{"formula": "trigonal In5AlAs3Sb3", "sg": "P3m1", "xc": "PET-MAD-S 1.6 (machine-learned potential)", "min. optical phonon freq. at Γ (imag. as negative) [cm^-1]": 24.93}
{"formula": "cubic Nb2FeMn intermetallic", "sg": "Fm-3m", "xc": "HSE", "remark": "doubtful", "min. optical phonon freq. at Γ (imag. as negative) [cm^-1]": 155.5}
{"formula": "rhombohedral sodium scandium bismuth oxide (NaSc2BiO6)", "sg": "R3", "case": "pressurized to 8 GPa", "xc": "GGA-PBEsol", "min. optical phonon freq. at Γ (imag. as negative) [cm^-1]": 156.6, "mean high-frequency relative permittivity": 4.976, "polarization-averaged long-wavelength refractive index": 2.231, "birefringence n_∥ − n_⊥ relative to the optic axis": -0.094}
{"formula": "Ga5P2As2Sb", "sg": "R3m", "case": "-0.5% biaxial strain in the (10-10) plane", "xc": "PET-OMAD-S (machine-learned potential)", "min. optical phonon freq. at Γ (imag. as negative) [cm^-1]": 37.30}
{"formula": "rhombohedral nickel telluride (NiTe)", "sg": "R-3m", "xc": "rVV10", "min. optical phonon freq. at Γ (imag. as negative) [cm^-1]": 74.08}
{"formula": "rhombohedral lead tin telluride (PbSn4Te5)", "sg": "R-3m", "xc": "MACE-MPA-0 (machine-learned potential)", "min. optical phonon freq. at Γ (imag. as negative) [cm^-1]": 10.84}
{"formula": "Ba2CoGa", "sg": "R3m", "case": "+0.5% uniaxial strain along [11-20]", "xc": "GGA-PBEsol", "min. optical phonon freq. at Γ (imag. as negative) [cm^-1]": 35.40}
{"formula": "Gd3GaO", "sg": "Pm-3m", "case": "-2.4% uniaxial strain along [001]", "xc": "GGA-PBEsol", "remark": "not the ground state", "min. optical phonon freq. at Γ (imag. as negative) [cm^-1]": 93.45}
{"formula": "hexagonal hafnium zinc nitride (Hf2ZnN)", "sg": "P6_3/mmc", "xc": "r²SCAN", "min. optical phonon freq. at Γ (imag. as negative) [cm^-1]": 47.96}
{"formula": "monoclinic magnesium mercury oxide (Mg5HgO6)", "sg": "C2/m", "xc": "HSE", "min. optical phonon freq. at Γ (imag. as negative) [cm^-1]": 110.7}
{"formula": "Zn5HgO6", "sg": "C2/m", "xc": "HSE", "min. optical phonon freq. at Γ (imag. as negative) [cm^-1]": 38.06}
{"formula": "rhombohedral manganese zinc tin oxide (MnZnSn2O6)", "sg": "R3", "xc": "HISS", "min. optical phonon freq. at Γ (imag. as negative) [cm^-1]": 124.2}
{"formula": "Pt2Mo-type MoNi2", "case": "-1.5% (001) biaxial strain", "xc": "r²SCAN", "min. optical phonon freq. at Γ (imag. as negative) [cm^-1]": 164.5}
{"formula": "trigonal La3Tl2Ga intermetallic", "sg": "P-3m1", "xc": "r²SCAN", "min. optical phonon freq. at Γ (imag. as negative) [cm^-1]": 46.18}
{"formula": "orthorhombic rubidium yttrium lutetium fluoride (RbYLuF7)", "sg": "Amm2", "xc": "r²SCAN", "min. optical phonon freq. at Γ (imag. as negative) [cm^-1]": 54.12, "mean high-frequency relative permittivity": 2.133, "polarization-averaged long-wavelength refractive index": 1.461}
{"formula": "trigonal MgCdSSe", "sg": "P3m1", "xc": "GGA-PBEsol", "min. optical phonon freq. at Γ (imag. as negative) [cm^-1]": 47.73, "directionally averaged lattice thermal conductivity κ_L at room temperature [W m⁻¹ K⁻¹]": 9.039, "κ_ph(300 K) perpendicular to the c axis [W m⁻¹ K⁻¹]": 9.249, "κ_L along the c axis at room temperature [W m⁻¹ K⁻¹]": 8.618, "κ_l,avg (300 K, no isotope scattering) [W m⁻¹ K⁻¹]": 9.299}
{"formula": "hexagonal TiZn2 intermetallic", "sg": "P-62m", "xc": "HSE", "min. optical phonon freq. at Γ (imag. as negative) [cm^-1]": 110.6}
{"formula": "Ca4AsSbO", "sg": "I4mm", "xc": "DFT-LDA", "min. optical phonon freq. at Γ (imag. as negative) [cm^-1]": 90.53}
{"formula": "tetragonal rubidium silver iridium chloride (Rb2AgIrCl6)", "sg": "I4/m", "xc": "r²SCAN", "min. optical phonon freq. at Γ (imag. as negative) [cm^-1]": 42.58}
{"formula": "cubic CaYAgGa intermetallic", "sg": "F-43m", "xc": "GGA-PBEsol", "min. optical phonon freq. at Γ (imag. as negative) [cm^-1]": 77.20, "electron-phonon interaction constant lambda": 0.510, "electron mean free path (EMFP) at room temperature [nm]": 4.574}
{"formula": "tetragonal GaMoO4F", "sg": "P4/nmm", "xc": "HSE", "min. optical phonon freq. at Γ (imag. as negative) [cm^-1]": -46.84}
{"formula": "rhombohedral Mg3ZnGe2O8", "sg": "R-3m", "xc": "GGA-PBEsol", "min. optical phonon freq. at Γ (imag. as negative) [cm^-1]": 138.9, "mean high-frequency relative permittivity": 3.745, "polarization-averaged long-wavelength refractive index": 1.935, "birefringence n_∥ − n_⊥ relative to the optic axis": -0.042}
{"formula": "rhombohedral Zr3Mg2 intermetallic", "sg": "R-3m", "case": "in the unit cell of Ti3Mg2", "xc": "GGA-PBEsol", "min. optical phonon freq. at Γ (imag. as negative) [cm^-1]": 109.7}
{"formula": "rhombohedral Ba4N2HI", "sg": "R-3m", "xc": "PBE0+SOC", "min. optical phonon freq. at Γ (imag. as negative) [cm^-1]": 24.72}
{"formula": "Nb2Pd", "sg": "I4/mcm", "case": "on the lattice of Nb2Ni", "xc": "PET-OMat-S (machine-learned potential)", "min. optical phonon freq. at Γ (imag. as negative) [cm^-1]": 87.91}
{"formula": "orthorhombic In3AlAs2Sb2", "sg": "Cmm2", "case": "+1% axial strain in the [010] direction", "xc": "r²SCAN", "min. optical phonon freq. at Γ (imag. as negative) [cm^-1]": 46.19}
{"formula": "triclinic cadmium thallium fluoride (CdTlF6)", "sg": "P-1", "xc": "rVV10", "remark": "doubtful: it relaxed to a cell whose proportions differ from the given one's by over 8%", "min. optical phonon freq. at Γ (imag. as negative) [cm^-1]": 84.74}
{"formula": "BAl3N3P", "sg": "Amm2", "xc": "GGA-PBEsol", "min. optical phonon freq. at Γ (imag. as negative) [cm^-1]": 180.2}
{"formula": "hexagonal BaZnGa intermetallic", "sg": "P6_3/mmc", "xc": "PET-OMat-S (machine-learned potential)", "min. optical phonon freq. at Γ (imag. as negative) [cm^-1]": 46.33}
{"formula": "CsKNa2Te2", "sg": "P4mm", "case": "+2.4% biaxial strain in the (110) plane, other dimensions held", "xc": "GGA-PBEsol", "min. optical phonon freq. at Γ (imag. as negative) [cm^-1]": 45.35}
{"formula": "tetragonal In3Sc2Os intermetallic", "sg": "P4/mmm", "xc": "HSE", "min. optical phonon freq. at Γ (imag. as negative) [cm^-1]": 25.35}
{"formula": "monoclinic In2Al2N3As", "sg": "Cm", "case": "in the unit cell of In2Al2N3P", "xc": "GGA-PBEsol", "min. optical phonon freq. at Γ (imag. as negative) [cm^-1]": 75.34}